Calculated properties

With PET-OMat-S (machine-learned potential), we obtain for HfBiZn [P4/mmm] (1 + 1 superlattice) (remark: doubtful: it relaxed to a cell whose proportions differ from the given one's by over 8%) a B_0 of 41 GPa.
Calculations on Y₃Ge₂F [P4̄m2] with PET-MAD-S 1.6 (machine-learned potential) yield a B_0 of 68 GPa.
With SevenNet-0 (machine-learned potential), we obtain for Co2Ni2GeSi3 [Pm] a B_0 of 172 GPa.
Calculations on MgZnCd2Te4 [Pmm2] (1 + 1 superlattice) with PET-OMat-S (machine-learned potential) yield a B_0 of 36 GPa.